DFT results

* xifengite (Fe₅Si₃), Rh_Si, Rh doping level: 16.7%: rMS-RPBEl density of states within about 0.4 eV of the Fermi energy 0.704 states/eV per atom, spin polarisation of the electronic states near the Fermi level -44.62 %, total magnetic moment per cell 21.48 Bohr magnetons, largest on-site spin moment 2.767 Bohr magnetons
* ZrTi2N3 (P-3m1), neutral Ti vacancy (site 3 of 3), 48-atom cell: r²SCAN+rVV10 density of states within about 0.4 eV of the Fermi energy 0.347 states/eV per atom